{"compound": "diamond cubic Si", "space_group": "Fd-3m", "system": "interstitial C next to interstitial C, charge -1, C2h symmetry, local vibrational mode: the 2nd highest of 5, shared by the defect's C and C", "method": "RPBE at r2SCAN's lattice", "harmonic wavenumber for a supercell of 64 lattice sites with single-k-point sampling [1/cm]": 1062}
{"compound": "InGaZnO4 with an amorphous structure", "system": "O atom (neighbours Zn at 1.90 Å (which has 3 O), In at 2.05 Å (5 O), In at 2.23 Å (6 O); 2.97 Å from the defect) at an O vacancy (charge +1; the missing O was bonded to 1 Ga and 3 Zn; nearest metals Zn at 1.8 Å, Zn at 1.9 Å, Zn at 2.6 Å, Ga at 3.0 Å and In at 3.4 Å)", "method": "HSE06 on r2SCAN geometries", "remark": "a learned potential made the glass; this form is never the stable one in HSE06", "l = 0 component of the spin population in the atom's PAW augmentation sphere [electrons]": 0.006, "α minus β p-electron population in the atom's PAW sphere [electrons]": 0.077}
{"compound": "H-terminated Si(001)-(2×1) with a subsurface C neighbour (one atom, just below the reaction site)", "system": "reaction Ge2H6(g) + H* → GeH3* + GeH4(g) (exchange with a surface group; the molecule's Ge atom gives one of its own H atoms to the leaving group, and takes the surface's) at a surface Si atom, periodic surface cell, 2.36 nm²", "method": "HSE06-D3(BJ)//r2SCAN+rVV10", "remark": "not checked against measurements", "adsorption energy of the reactant before it reacts (negative values mean binding) [eV]": -0.52, "reaction energy with both reactants and products at infinite separation [eV]": -0.22, "reaction energy excluding product desorption (separated reactants to adsorbed products) [eV]": -0.46, "product desorption energy [eV]": 0.24}
{"compound": "clean anatase TiO2(101)", "system": "surface O atom (bonded to 3 Ti; 1.4 Å below the surface's top heavy atom; one of 6 alike)", "method": "r2SCAN on r2SCAN+rVV10 geometries", "ground-state q_Bader(O) [e]": -1.19, "q_Bader(O) with the core hole (hole charge included) [e]": -0.77}
{"compound": "tetragonal YC2", "space_group": "I4/mmm, no. 139", "system": "at the r2SCAN equilibrium geometry", "method": "PBEsol + Boltzmann transport with a constant relaxation time", "remark": "the same calculation in r2SCAN missed its lab check on Hall coefficients for a constant mean free path", "initial slope dρ_H/dB of the ordinary Hall resistivity for B ∥ a at 295 K (negative if electron-like) [×10⁻¹⁰ m³/C]": -2.92, "ordinary Hall resistivity per unit field ρ_H/B at 295 K for weak B along c (negative for electron-like conduction) [×10⁻¹⁰ m³/C]": -1.62, "low-field ordinary Hall constant at 295 K, averaged over field directions (positive if hole-like) [×10⁻¹⁰ m³/C]": -2.49}
{"compound": "In on W's site in amorphous W2N", "system": "mean over sites", "method": "PBEsol on r2SCAN geometries", "remark": "not checked against measurements; a learned potential made the glass; some hops differ from the host atom's; sites were chosen for an easy hop of the host's atom", "E_bind to an adjacent W vacancy (> 0 for attraction) [eV]": 0.52}
{"compound": "gaseous Hf(NCO)2", "system": "name: bis(isocyanato)hafnium", "method": "r2SCAN-D4//ωB97X-D3(BJ)", "E(triplet) − E(singlet) [eV]": 0.27}
{"compound": "conversion of the ring species cyclo[C(CC)CHCHC(CH2)CHCH]* to cyclo[C(CC)CHCHC(CH)CHCH]* with release of H* onto Ru(0001)", "method": "r2SCAN+rVV10//rev-vdW-DF2", "remark": "not checked against measurements", "reaction energy relative to isolated adsorbed species, without coadsorbate interactions [eV]": -0.05}
{"compound": "Cr_N in free-standing monolayer h-BN", "method": "dielectric-dependent range-separated hybrid r2SCAN", "remark": "such values missed their lab check", "E(2+/+) - E_VBM [eV]": 0.51, "defect level ε(+2/+1) with respect to the vacuum level [eV]": -7.34, "E(+/0) - E_VBM [eV]": 2.97, "defect level ε(+1/0) with respect to the vacuum level [eV]": -4.87, "E(0/-) - E_VBM [eV]": 5.97, "defect level ε(0/-1) with respect to the vacuum level [eV]": -1.88}
{"compound": "the third transition state in the aqueous oxidation of the Ge-Si bond of Ge(OSiH3)3-SiH3 (a cluster model of SiGe under its native oxide) by peracetic acid", "system": "3 further explicit waters, etchant at 1 mol/L, multistep oxidation; at this point: 2 Ge-O bonds form and O-O breaks", "method": "ωB97M-V/SMD//B3LYP-D4", "IAO partial charge of the central Ge [e]": 0.92, "IAO charge on the leaving Si [e]": 1.02, "Wiberg bond index (WBI) for the incipient Ge–O bond": 0.26}
{"compound": "a-SiO2 (4.1 OH/nm²) after the reaction O-H* + Ru(tmm)(CO)3 → O-Ru(CO)3(tmm·H)*", "system": "reaction Ru(CO)3(tmm·H)* + H2 → RuH(CO)3* + tmm·H2, simulation cell cross-section 1.45 nm²", "method": "optB88-vdW//r2SCAN+rVV10", "remark": "not checked against measurements; one patch of a glass that a learned potential made; the slab has a lower form", "E_TS − E_IS, with the adsorbed state as initial state (IS) [eV]": 1.26, "transition-state energy referenced to the reactants at infinite separation [eV]": 1.14, "ΔE_r for forming the adsorbed products from the non-interacting reactants [eV]": 0.38, "reaction energy to the fully separated products, referenced to the separated reactants [eV]": 0.95, "annealed-surface reaction energy, separated reactants to separated products [eV]": 0.48, "by-product desorption energy [eV]": 0.58}
{"compound": "He + Ru system (two neutral atoms in free space)", "system": "lowest state found, impact parameter b = 0, vs. E_cm", "method": "scalar-relativistic MP2", "remark": "not checked against measurements", "r_min(E = 1000 eV) [angstrom]": 0.2677}
{"compound": "a-InGaZnO (In:Ga:Zn = 2:2:1) with one O atom replaced by N", "system": "relative to half a molecule each of N2 and O2, electron chemical potential at the CBM, O site originally bonded to In at 2.04, 2.06 and 2.07 Å", "method": "DFT-HSE06", "remark": "a learned potential made the glass; not checked against measurements, and a related check on crystals missed; one site in one model", "energy required to form the defect in charge state +1 [eV]": 5.90, "energy required to form the defect in charge state -1 [eV]": 3.75}
{"compound": "Al3Sc(111) (Al/Sc-terminated) with an acac adlayer", "system": "2.03 nm² cell, acac: acetylacetonate", "method": "r2SCAN+rVV10//rev-vdW-DF2", "remark": "not checked against measurements; the surface itself rearranges", "Ē_f per adsorbate (θ = 3.4 nm⁻², zero of energy: CH4(g), H2O(g), H2(g)) [eV]": 3.98}
{"compound": "a-InGaO (In:Ga = 3:1)", "system": "O atom (bonded to 4 In at 2.13 to 2.29 Å), non-defective cell, melt-quench realization 2", "method": "HSE06 on r2SCAN geometries", "remark": "such values missed their lab check; a learned potential made the glass", "C_Q (e²qQ/h) of ¹⁷O [MHz]": -2.68}
{"compound": "single Li atom on free-standing monolayer 1H-MoTe2 with one Te of the top layer substituted by O", "system": "adsorption site on approach from below", "method": "r2SCAN+rVV10", "Q_B(Li) [e]": 0.90, "atomic moment of lithium by Hirshfeld analysis [μB]": 0.00, "total spin moment of the cell [μB]": 1, "distance of closest approach between Li and Te atoms [angstrom]": 2.67}
{"compound": "CdTe", "space_group": "F-43m, no. 216", "system": "Na interstitial at the (111) coherent twin boundary, rotation twin, q = +1", "method": "HSE06 on r2SCAN geometries", "remark": "not checked against measurements", "minimum segregation energy over sites in the planar fault, for the side of the polar fault on which the defect has the lower energy, negative if bound to the fault [eV]": -0.156}
{"compound": "a-GaZnO (Ga:Zn = 1:5)", "system": "O atom (bonded to 4 Zn at 1.94 to 2.03 Å), non-defective cell, melt-quench realization 1", "method": "HSE06 on r2SCAN geometries", "remark": "such values missed their lab check; a learned potential made the glass", "C_Q (e²qQ/h) of ¹⁷O [MHz]": -2.15}
{"compound": "bare Ir(111)", "system": "C atom (in CO; bonded to O, and to 3 Ir of the surface) of the adsorbed product of the step CoCp(CO)2 → Co(C5H5)(CO)* + CO*, coverage 0.98 per nm²", "method": "PBEsol ΔSCF on r2SCAN+rVV10 geometries", "remark": "not checked against measurements; the product may have lower forms", "C 1s CLS (ref. C bonded to O and Co in gaseous Co(C5H5)(CO)2, work function of the adsorbate-free surface added) [eV]": -1.60}
{"compound": "a-InGaO (In:Ga = 1:2)", "system": "O atom (bonded to 2 In and 2 Ga at 1.93 to 2.26 Å), non-defective cell, melt-quench realization 2", "method": "DFT-r2SCAN", "remark": "such values missed their lab check; a learned potential made the glass", "C_Q (e²qQ/h) of ¹⁷O [MHz]": 2.18, "η_Q": 0.44}
{"compound": "substitutional hydrogen on an oxygen site, H_O, in amorphous indium gallium zinc oxide (In:Ga:Zn = 1:1:2)", "system": "charge state +1, H bonded to Ga (1.63 Å) and Zn (1.92 Å), closest O 2.82 Å away from H", "method": "DFT-r2SCAN", "remark": "a learned potential made the glass; this method's wavenumbers just missed their lab check", "highest-frequency H vibrational mode (harmonic) [1/cm]": 1626, "Bader charge of the hydrogen atom [e]": -0.45}
{"compound": "theta-Al2O3 (100) slab model (space group C2/m, 6 cation layers, no substrate)", "system": "11.8 × 2.9 × 5.6 Å cell setting, 2×1 lateral supercell, uptake of 2 H2O per 33 Å² of each surface", "method": "r2SCAN+rVV10", "remark": "not checked against measurements", "surface stress f along the 5.81 Å cell axis (f > 0 for tension) [N/m]": 0.10, "in-plane surface stress normal to the 5.81 Å lattice vector (positive = tensile) [N/m]": 0.88, "magnitude of the surface shear stress along the 5.81 Å cell edge [N/m]": 0.03}
{"compound": "Cl substituting for Mo at the coincidence interface of tetragonal MoSi2(110) with bcc Ta(110)", "system": "substituting for Mo 0.3 Å from the interface plane, one solute atom per 1.06 nm², matched at 3:7 surface cells, rotated by 24.7°, Ta strained by 1.4% and -3.1%", "method": "DFT-r2SCAN", "remark": "not checked against measurements; an idealized interface, with no sites tried inside the Ta; a lower, rearranged form isn't counted", "energy change on moving the solute from a substitutional site in bulk MoSi2 to the segregation site [eV]": -2.94}
{"compound": "fluorine at a Σ5 coincidence-site-lattice symmetric tilt boundary in fcc Cu, (310) plane and [001] tilt axis", "system": "replacing Cu, 4.95 solute atoms per nm²", "method": "DFT-r2SCAN", "remark": "the solute changed the boundary's structure", "shortest fluorine-copper distance [angstrom]": 2.10, "Bader partial charge on the F solute [e]": -0.77, "expansion normal to the boundary relative to the clean boundary [angstrom]": 0.01}
{"compound": "(21-33) twinning boundary in Ti (hcp)", "method": "LDA + Landauer transport", "remark": "the same calculation in r2SCAN missed its lab check; a lower structure may exist; may depend on the cell's size; its magnetic state is unsure", "RA product [fΩ m²]": 2.21, "mean electron reflection probability [%]": 59.0, "Landauer conductance per unit area [×10¹⁵ S/m²]": 0.2669}
{"compound": "gas-phase reaction O2 → 2 O", "method": "ωB97M(2)//PBE0-D3(BJ)", "remark": "not checked against measurements", "298 K enthalpy of reaction [kJ mol⁻¹]": 502.3}
{"compound": "zinc-blende CdS", "system": "As substituting for S (AsS), each chemical potential set to the energy per atom of the pure element", "method": "r2SCAN with HSE06 band edges + a polaron self-interaction correction", "remark": "not checked against measurements", "defect formation enthalpy with the Fermi energy at midgap [eV]": 2.50, "preferred defect charge q with the electron chemical potential at mid-gap [e]": 0.00}
{"compound": "gas-phase reaction CH3CH(CH3)NHCCH → CH3CHCH3 + CHCNH", "method": "optB88-vdW//PBE0-D3(BJ)", "remark": "not checked against measurements", "298 K enthalpy of reaction [kJ mol⁻¹]": 253.0}
{"compound": "gas-phase DEA channel Co(PF3)3 + e⁻ → Co(PF3)2 + PF3⁻", "method": "ωB97M-V//ωB97X-D3(BJ)", "remark": "not checked against measurements; the double hybrid and the other functionals disagree", "thermodynamic threshold (T = 0 K) [eV]": 1.80}
{"compound": "Mo-substituted beta-Ga2O3 (C2/m, Ga-site fraction 1.67%, dopant concentration 6.3×10²⁰ cm⁻³)", "system": "neutral dopant in a periodic supercell, site coordinated by 6 O, undoped r2SCAN lattice parameters, without SOC", "method": "DFT-r2SCAN", "remark": "not checked against measurements", "mean energy of the minority-spin Mo d level in the conduction band (above the valence band edge) [eV]": 5.47, "bottom of the minority-spin Mo d level in the conduction band (above the valence band edge) [eV]": 5.14, "top of the minority-spin Mo d level in the conduction band (above the valence band edge) [eV]": 5.72, "occupancy of the minority-spin Mo d level in the conduction band [%]": 0.0, "share on Mo of the minority-spin Mo d level in the conduction band [%]": 60}
{"compound": "monoclinic ZrO2", "space_group": "P2_1/c, no. 14", "system": "Ga substituting for Zr (GaZr), charge -1, atom: Zr with 7 O at 2.06 to 2.30 Å, 3.5 Å from the defect", "method": "DFT-r2SCAN", "Zr Bader charge q (ground state) [e]": 2.66, "change in Zr Bader charge relative to the perfect crystal [e]": -0.01}
{"compound": "unsupported (110) nanosheet comprising 2 cationic layers of t-HfO2 (P42/nmc)", "system": "Miller indices referred to a 3.6 × 3.6 × 5.2 Å cell, clean surface, symmetry-constrained", "method": "HSE06 on r2SCAN+rVV10 geometries", "remark": "not checked against measurements; keeps its phase only while its symmetry is held; the k-mesh can miss a band edge", "electron affinity (EA) based on the bulk conduction band edge, averaged over the top and bottom surfaces [eV]": 2.16}